The band of the antisymmetric Ru-C stretch of CH bonded to two C and Ru (mixed with the skeletal bend at CH bonded to two C and Ru; one mode per cell) at the reacting site after the step Si-H* + RuCp2 → Si-Ru(C5H5)* + CpH on Si(100)-(2×1), with one H on each dimer atom (1.2 nm² cell) was studied in rev-vdW-DF2 (remark: the product may have lower forms), where its ω_harm equals 373 1/cm.